Calculations on a short-circuited W(110)/Hf0.5Zr0.5O2(001)/W(110) capacitor with a polar Pca2_1 film (8 cation planes thick, ordered alloy, bcc W strained to fit the film, single domain, polarization counted from cubic fluorite, with Sn in place of all the outermost cations at its top interface, polarized away from the top interface) with r2SCAN+rVV10 (remark: not checked against measurements; an interface reacted) yield an n-type Schottky barrier shift at the top interface with respect to the stoichiometric case of 0.76 eV.